DFT results

[ωB97X-D3(BJ)] gaseous BiOCl⁺, doublet, cation of: chlorooxobismuth: Bi–O interatomic distance = 2.013 Å, Bi–Cl interatomic distance = 2.319 Å, θ(Cl–Bi–O) = 92 deg
[ωB97X-D3(BJ)] gaseous Bi(OMe), name: methoxobismuth: Bi–O interatomic distance = 2.060 Å
[ωB97X-D3(BJ)] gaseous BiOCl, name: chlorooxobismuth: Bi–O interatomic distance = 1.871 Å, Bi–Cl interatomic distance = 2.435 Å, θ(Cl–Bi–O) = 103 deg
[ωB97X-D3(BJ)] gaseous Bi(OH), name: hydroxobismuth: Bi–O interatomic distance = 2.068 Å